compound	symmetry	case	functional	work function Φ [eV]
Ti4TaRu	C2/m	(010) surface, 6.7 Å film	GGA-PBEsol	4.6